First-principles data

Ta2VNbO10 in Amm2 | WC (remark: doubtful: the cell and its end members may not have kept one structure) | E_mix (ref. Ta₃NbO₁₀ and V₃NbO₁₀, both Amm2): 15.48 meV/atom